{"compound": "intermetallic Ti2AgAl3", "space_group": "P3m1", "method": "EAM (force field)", "incompressibility [GPa]": 81}
{"compound": "Ca3PBrCl2", "space_group": "P4/mmm", "method": "HSE", "incompressibility [GPa]": 41}
{"compound": "intermetallic Y2Fe2Ga", "space_group": "P2/m", "method": "PET-OMat-S (machine-learned potential)", "incompressibility [GPa]": 79}
{"compound": "intermetallic Ti3V2Al", "space_group": "Cmmm", "method": "GGA-PBEsol", "incompressibility [GPa]": 136}
{"compound": "intermetallic V4Rh", "space_group": "C2/m", "method": "SevenNet-l3i5 (machine-learned potential)", "incompressibility [GPa]": 184}
{"compound": "intermetallic Co3Cu4", "space_group": "I4mm", "method": "MEAM (force field)", "incompressibility [GPa]": 164}
{"compound": "sodium scandium bismuth oxide (NaScBi2O6)", "space_group": "R3", "method": "SevenNet-0 (machine-learned potential)", "incompressibility [GPa]": 85}
{"compound": "Ca2Cu3AlGe4", "space_group": "P-4m2", "method": "MACE-MPA-0 (machine-learned potential)", "incompressibility [GPa]": 74}
{"compound": "V2Ni8AlGa", "space_group": "P-1", "method": "PET-OMat-S (machine-learned potential)", "incompressibility [GPa]": 183}
{"compound": "ordered Sr0.7Ca0.3", "space_group": "P-1", "method": "GGA-PBEsol", "incompressibility [GPa]": 14}
{"compound": "calcium magnesium niobium nitride (Ca3MgNb2N6)", "space_group": "P1", "method": "SevenNet-0 (machine-learned potential)", "incompressibility [GPa]": 114}
{"compound": "W4PtCuAl10", "space_group": "I4/mmm", "method": "HSE", "incompressibility [GPa]": 172}
{"compound": "CaHfNi2", "space_group": "P4/mmm", "method": "SevenNet-0 (machine-learned potential)", "incompressibility [GPa]": 70}
{"compound": "intermetallic Ti3NbAl6Pt6", "space_group": "Pmm2", "method": "PET-OMAD-S (machine-learned potential)", "incompressibility [GPa]": 160}
{"compound": "Cd4SnSe5", "space_group": "I4/mmm", "method": "PET-MAD-S 1.6 (machine-learned potential)", "incompressibility [GPa]": 60}
{"compound": "intermetallic BaSrAg6In", "space_group": "P3m1", "method": "PET-MAD-S 1.6 (machine-learned potential)", "incompressibility [GPa]": 50}